Simulation summary

Within HISS, monoclinic erbium disilicate (Er₂Si₂O₇) (No. 12) is found to have a magnetic moment of 0.55 Bohr magnetons per atom.
orthorhombic VW(100) (No. 65) (7.7 Å thick layer) was studied in PBEsol, where its magnetic moment equals 0.32 Bohr magnetons per atom.